Calculated properties

## bare (100) face of TiN vs. amorphous SiO2 with 4.1 OH per nm², initial uptake of bis(ethylbenzene)molybdenum after the inhibitor trimethoxy(propyl)silane (100 Pa; a full layer wherever it stays), precursor at 10 Pa
transition-state theory on rev-vdW-DF2//r2SCAN+rVV10 (no better than guessing on published processes) results
remark: this method missed its lab check on sticking probabilities; first steps on ideal surfaces, not a film's selectivity; one patch of a glass that a learned potential made; the limits are for a further step that takes 1 s or no time; the slab has a lower form; this approach missed its lab check on selectivity; uptake on SiO2 is rough; uptake on TiN(100) may be too high
lower limit of log10 of the uptake rate on TiN(100) over that on SiO2 at 150 °C: -0.6
lower limit of log10 of the uptake rate on TiN(100) over that on SiO2 at 250 °C: -0.5
lower limit of log10 of the uptake rate on TiN(100) over that on SiO2 at 350 °C: -0.4
upper limit of log10 of the uptake rate on TiN(100) over that on SiO2 at 150 °C: 1.8
upper limit of log10 of the uptake rate on TiN(100) over that on SiO2 at 250 °C: 4.1
upper limit of log10 of the uptake rate on TiN(100) over that on SiO2 at 350 °C: 5.7